GFN1-xTB (tight binding) run on Ag2CaCl4 (space group #12) (remark: doubtful: it relaxed to a cell whose proportions differ from the given one's by over 8%) finished: lowest optical phonon at the zone centre (negative if imaginary) = 42.90 cm⁻¹